According to PBEsol, the band of the antisymmetric Si-O stretch of O bonded to two Si (one mode per cell) at the reacting site after the step O-H* + SiMe3(NEt2) → O-SiMe2(NEt2)* + CH4 on (101) surface of α-cristobalite SiO₂ with 4.9 Q³ silanols/nm² (lateral cell size 1.6 nm²) (remark: the product may have lower forms) has an average length of the bonds undergoing the stretching vibration of 1.629 angstrom.